First-principles data

Formula, Symmetry, Functional, Formation energy per atom [eV atom⁻¹]
Sc3AgAl3Si2, P-62m, r2SCAN meta-GGA, -0.59
CaNpRh5P2, P4/mmm, r2SCAN meta-GGA, -0.96